Simulation summary

Formula & System & Method & Remark & ε$_{xx}$^∞ (x ⊥ c) & ε$_{∞}$,∥ \\
\hline
Y-doped wurtzite AlN with Y on 25% of cation sites, confined to alternate (0001) planes & no applied stress or strain, modeled with an Al$_{36}$Y$_{12}$N$_{48}$ cell & HSE06 & the same calculation in r2SCAN+rVV10 missed its lab check & 4.87 & 4.75 \\
wurtzite-structure Al$_{0.67}$Sc$_{0.33}$N with 8.33% of its cation sites occupied by Ga & (0001)-oriented film at -1% biaxial strain, single Al$_{28}$Sc$_{16}$Ga$_{4}$N$_{48}$ special quasirandom structure & LDA & the same calculation in r2SCAN+rVV10 missed its lab check & 5.44 & 5.71 \\